First-principles data

Compound  Symmetry  Method  Result
Fe₆O₇F₅  Pm  r2SCAN+U  elastic stiffness constant C46 3.0 GPa
Cu₃Pd₂Ba  P6/mmm  DFT (r2SCAN)  Vzz(Ba) 12.2 ×10²¹ V/m²; quadrupole asymmetry parameter for barium 0.00; Ba quadrupolar coupling constant CQ (absolute value) 69.4 MHz; highest Ba NQR frequency 34.7 MHz; Vzz(Pd) -8.47 ×10²¹ V/m²; quadrupole asymmetry parameter for palladium 0.00
VZrSr₂O₆  P2₁/c  r2SCAN+U  mean Bader atomic volume of strontium 15.9 Å³; mean Bader atomic volume of zirconium 9.7 Å³; mean Bader atomic volume of vanadium 6.7 Å³; mean Bader atomic volume of oxygen 13.1 Å³
SnCs₆Cl₈  R-3  r2SCAN+rVV10  formation energy -2.10 eV atom⁻¹
BaMg2Ti2O7  Imm2  r2SCAN shifted to the HSE06 gap  photon energy at which the direct absorption coefficient reaches 1 μm⁻¹ 4.55 eV; computed energy difference ΔE (absorption onset minus band gap) 0.71 eV; photon energy at which the direct absorption coefficient reaches 10 μm⁻¹ 4.74 eV; coefficient of direct absorption for 589 nm light 0.00 per μm; ideal solar conversion efficiency of a 0.5 micron thick PV cell without phonon-assisted absorption 0.0 %
Sr2Rh3ZnSn4  P-4m2  DFT (r2SCAN)  Sn 5p orbital occupancy per atom 3.0; barycentre of the filled part of the Sn 5p band referenced to the Fermi energy -2.86 eV
CrKP₂SeS₆  C2  r2SCAN+rVV10  total magnetic moment per atom 0.00 μ_B/atom
Cu₄BaSi₂  I4/mcm  DFT (r2SCAN)  unscreened Drude ħω_p 4.74 eV; minimum unscreened plasma energy over polarizations 4.45 eV; position of the lowest plasmon resonance 1.53 eV; spectral width of the transmission window above the plasmon 0.00 eV; absorptance averaged over the solar spectrum in the opaque limit 47 %; visible light transmittance of a 10 nm film 37 %